First-principles data

Co8Fe4AlSi3 (Pm-3m) ((001)-plane biaxial strain: +3%) was studied in PBEsol, where its D(E) averaged from about 0.4 eV below to about 0.4 eV above E_F equals 0.968 states/eV per atom, its spin polarization near E_F equals -59.62 %, its maximum atom-resolved spin moment equals 2.731 μB, its elastic strain energy equals 16.37 meV atom⁻¹ and its mean in-plane stress σ_∥ (positive = tensile) equals 8.051 GPa.
Within PBEsol, MoTiCSi (R3m) is found to have a D(E) averaged from about 0.2 eV below to about 0.2 eV above E_F of 0.784 states/eV per atom and an avg. Fermi velocity v_F of 3.515 10⁵ m/s.